Computed values

YRuSn3 (I4mm), (100) surface, 7.0 Å film
functional: r²SCAN
remark: doubtful: the cell's symmetry or starting geometry may have kept it from a lower structure
WF: 4.22 eV